the coincidence interface of Al3Sc(111) with Ru(0001), matched at 3:13 surface cells, rotated by 16.1°, Ru strained by 2.7% and 2.7% by PBEsol (remark: the same calculation in r2SCAN missed its lab check; an idealized interface) => adhesion energy 4.15 J m-2
the coincidence interface of Rh(111) with β-Si3N4(0001), matched at 25:3 surface cells, rotated by 30°, Si3N4 strained by 2% and 2% by r2SCAN+rVV10 (remark: the same calculation in r2SCAN missed its lab check; an idealized interface) => adhesion energy 3.03 J m-2
junction formed by CsCl-type NiAl(110) on bcc Mo(110), lower crystal first, 6:4 ratio of surface cells, max. strain 2.5%, 16° between close-packed directions of adjacent crystals by PBEsol (remark: the same calculation in r2SCAN missed its lab check; an idealized interface) => work of adhesion between the lower Mo and the upper NiAl 3.88 J m-2
Cu/TaN/Cu trilayer of fcc Cu(111) and Ta-terminated rock-salt TaN(111), 7 atomic planes thick, bottom layer first, near-coincidence cell with 13, 9 and 13 surface unit cells, strain no more than 1.5%, twist angles between neighbouring crystals' close-packed directions θ1 = 14°, θ2 = 14°, parallel lead orientations (no twin) by PBEsol (remark: the same calculation in r2SCAN missed its lab check; an idealized interface) => Wa(TaN on bottom Cu) 4.27 J m-2, adhesion energy per unit area at the upper Cu/TaN interface 4.31 J m-2